orthorhombic Ga2AlAs2Sb [Imm2, No. 44] by PET-OMat-S (machine-learned potential) -> cell volume per atom 25.8 Å³ per atom